Task: estimate the HSE06//r2SCAN+rVV10 result for the reaction O(surface) + 1/2 S2(g) → S(surface) + 1/2 O2(g) on initially bare rutile SnO2(110), after replacing 7.0 O per nm² by S (1.29 nm² cell) (remark: not checked against measurements; sensitive to the slab's thickness).
Answer: mean energy of reaction for building up this coverage from zero 1.23 eV

Task: estimate the HISS result for substitutional nitrogen (N_O) near the interface in an amorphous HfO2-on-SiO2 stack, both layers amorphous (0.7 Å into the amorphous HfO2 from interface 1, at a site bonded to 1 Hf + 1 Si, Fermi level at the VBM of amorphous HfO2, against N2 molecules and O2 molecules) (remark: one site in one model; not checked against measurements).
Answer: formation energy (q = +1) 3.51 eV, formation energy (q = 0) 5.58 eV and formation energy (q = -1) 7.81 eV

Q: What does r2SCAN meta-GGA give for a silicon–magnesium defect pair (Si_{Hf}–Mg_{Hf}) in HfO2 in Pca2_1 (charge -3, C1 symmetry, atom: the defect's Si, with 3 O as neighbours)?
A: The ω_E (stiffest axis, all other atoms clamped) is 550 cm⁻¹, the single-atom vibrational frequency along the axis of intermediate stiffness with all other atoms frozen is 540 cm⁻¹ and the Einstein-oscillator wavenumber ν̃_E for one atom vibrating along its axis of smallest force constant in an otherwise rigid lattice is 427 cm⁻¹.

Task: estimate the RPBE//r2SCAN+rVV10 result for the reaction O-H* + Ir(EtCp)(cod) → O-Ir(cod)* + EtCpH (first ligand exchange; cod = 1,5-cyclooctadiene) on alpha-cristobalite SiO2 (101) surface, single silanol coverage 4.9 /nm² (1.63 nm² cell) (remark: r2SCAN+rVV10 missed its lab check on barriers; the saddle may be that of another motion).
Answer: reaction barrier, largest energy increase from a minimum to a saddle 1.66 eV, apparent activation energy (TS relative to the separated reactants) 2.04 eV and reverse barrier (largest rise from a minimum to a saddle) 0.56 eV

Q: What does r2SCAN meta-GGA give for the Σ11 (332)[1-10] symmetric tilt grain boundary in rock-salt HfN (remark: not checked against measurements; the cut leaves faces that lie above the crystal's plain ones; may depend on the cell's size)?
A: The separation energy is 3.65 J m-2.

Task: estimate the r2SCAN+rVV10 result for zincblende ZnO with 16.7% Ca cation substitution (stress-free, one quasi-random Zn40Ca8O48 cell).
Answer: average Bader charge of Zn 1.27 e, average Bader charge of Ca 1.53 e and average Bader charge of O -1.31 e

Task: estimate the r2SCAN-D4/SMD//B3LYP-D4 with no outer waters result for the aqueous conversion of [VO(C4H4O6)(OH)(H2O)2] (distorted octahedral, singlet, ligand bound by 1 alcohol O and 1 carboxyl O, protonated at alcohol O and carboxyl O) to [VO(C4H5O6)(OH)2] (tetrahedral, singlet, ligand bound by 1 alcohol O, protonated at alcohol O and carboxyl O ×2) (balanced by liquid water; ligand, in any protonation state: L-tartrate) (remark: not checked against measurements).
Answer: standard free energy change ΔG° at 25 °C 6.6 kJ/mol

Q: What does HSE06//r2SCAN+rVV10 give for the reaction OH(surface) + HBr(g) → Br(surface) + H2O(g) on MgO(111) (hydroxylated, initial bridging OH: 13.1 nm⁻², OH replaced by Br: 1.1 nm⁻²) (0.92 nm² cell) (remark: not checked against measurements)?
A: The mean energy of reaction for building up this coverage from zero is -0.44 eV.

Task: estimate the r2SCAN meta-GGA result for iridium diffusing by the vacancy mechanism in RuSi in Pm-3m (on Ru's site, paired with a vacancy of Ru) (remark: not checked against measurements).
Answer: E_b(solute–vacancy), with E_b > 0 for attraction 0.26 eV

Task: estimate the HSE06 ΔSCF on r2SCAN+rVV10 geometries result for an N atom (bonded to 2 C and Si, and to Ti of the surface; one of 2 alike) of intact adsorbed SiH(NMe2)3 on clean (101) face of TiO2 in the anatase structure (coverage 0.86 per nm²) (remark: not checked against measurements; at best metastable, as a reacted form is lower).
Answer: ΔBE(N 1s) vs. N bonded to 2 C and Si in SiH(NMe2)3(g) 0.92 eV

Q: What does r2SCAN+rVV10 give for the band of the antisymmetric N-H stretch of hydrogen-bonded NH2 bonded to Si (one mode per cell) at the reacting site after the step N-H* + SiMe3(NMe2) → N-SiMe3* + HNMe2 on amorphous Si3N4 with 4.3 NH2/nm² and 4.3 NH/nm² (1.2 nm² cell) (remark: such values missed their lab check in r2SCAN+rVV10; one small patch, and a learned potential made the glass; the product may have lower forms; rough for a hydrogen-bonded group)?
A: The Morse-estimated fundamental ν_01 is 3436 cm⁻¹.

Task: estimate the DFT-LDA result for perovskite SrZrO3 with 1 Ga for Zr and 1 Ta for Zr in 8 formula units (lowest arrangement found, stress-free, space group P-1, pseudocubic axes a ≤ b ≤ c, single domain at 0 K and fixed strain) (remark: not checked against measurements).
Answer: effective dielectric constant along the c axis over a ±1 MV/cm field range 39.6, c-axis induced polarization at E = 1 MV/cm 3.42 μC cm⁻² and W_st (1 MV/cm, E ∥ c) 1.70 J/cm³

Q: What does r2SCAN meta-GGA give for a beryllium–magnesium defect pair (Be_{i}–Mg_{Ga}) in GaN (charge +1, Cs symmetry, local vibrational mode: the 5th highest of 8, in a phonon gap)?
A: The mode kinetic energy fraction on N at 1.71 Å from the defect's Be is 0.40, the fractional contribution of the defect's beryllium atom to the kinetic energy of the mode is 0.24, the mode kinetic energy fraction on N at 1.67 Å from the defect's Be is 0.08, the mode kinetic energy fraction on N at 1.66 Å from the defect's Be is 0.07, the fraction of the mode's kinetic energy on a Ga atom 2.26 Å from the defect's Be atom (larger fraction of 2 such atoms) is 0.04 and the kinetic energy fraction of the mode localized on the smaller contributor of the 2 Ga neighbors at 2.26 Å from the defect Be is 0.03.

Task: estimate the HSE06 hybrid DFT result for V_P near the Al2O3/InP(001) interface with In termination (1.9 Å into the InP from interface 2, the lower cation-terminated (001) face of InP against Al2O3, at a site bonded to 4 In) (remark: one site in one model; the defect moves or rebonds away from this site).
Answer: total spin magnetization in charge state +1 0.00 Bohr magnetons and shortest In-In distance across the vacancy in charge state +1 2.98 Å

Task: estimate the r2SCAN ΔSCF on r2SCAN+rVV10 geometries result for a C atom (in C5H14NOSn; bonded to 3 H and N; one of 2 alike) of the adsorbed product of the step O-Sn(iPr)(NMe2)2* + H2O → O-Sn(iPr)(NMe2)(OH)* + HNMe2 (earlier: Sn(iPr)(NMe2)3 binds at O-H and loses NMe2 as HNMe2) on a-InGaZnO4 with OH coverage of 6.9 nm⁻² (coverage 0.86 per nm²) (remark: its lab check passed, but had no case like this; one small patch, and a learned potential made the glass; the surface is metastable, as it has a lower form; the product may have lower forms).
Answer: C 1s core-level binding energy (CLBE, from the surface's pre-adsorption vacuum level, aligned to one measured peak) 290.47 eV

Q: What does ωB97M-V/C-PCM//B3LYP-D4 give for the aqueous reaction H3PO4 + Si(OH)3(OSi(OH)(OSi(OH)3)2) → Si(OH)(OSi(OH)3)2(OP(O)(OH)2) + Si(OH)4 (undissociated molecules at 1 mol/L in pure water, no explicit solvent) (remark: checked against only a few measurements)?
A: The Gibbs free energy of reaction at 25 °C is 2.7 kJ/mol.